Computed values

Compound; System; Method; Remark; (σxx + σyy)/2 with z along the plane normal, tensile positive [GPa]
t-phase Hf0.5Zr0.5O2 (space group P42/nmc); Hf16Zr16O64 SQS supercell, one configuration, matched to the polar phase's (101) plane at +2% biaxial strain, own lowest-energy orientation; r2SCAN+rVV10; the tetragonal cell is distorted, and is tetragonal only on average; 2.0